rev-vdW-DF2 gives the reaction Al(C2H5)3Br* + ZrBr3* → Al(C2H5)2Br* + Zr(C2H5)Br3* on Al-terminated D023-ZrAl3(110) a TS Al···C distance (bond cleavage) of 2.18 angstrom, a d(C–Zr) at the transition state for the incipient bond of 3.71 angstrom, a ν‡ (magnitude of the imaginary frequency, fixed slab) of 254 cm⁻¹, a net atomic Bader charges summed over the adsorbate in the transition state of -1.34 e and a zero-point energy contribution to the forward activation barrier of 0.00 eV. rev-vdW-DF2 predicts that the CH$_3$CH(CH$_2$)CH$_3$ detachment step on Al–Ru-terminated RuAl(110) (AlCp(CH$_3$CH(CH$_2$)CH$_3$)2* → AlCp(CH$_3$CH(CH$_2$)CH$_3$)* + CH$_3$CH(CH$_2$)CH$_3$*) (remark: the barrier may be too low, as DFT didn't follow the whole path) has a TS Al···C distance (bond cleavage) of 2.51 angstrom, a ν‡ (magnitude of the imaginary frequency, fixed slab) of 108 cm⁻¹, a net atomic Bader charges summed over the adsorbate in the transition state of -0.22 e and a zero-point energy contribution to the forward activation barrier of 0.02 eV.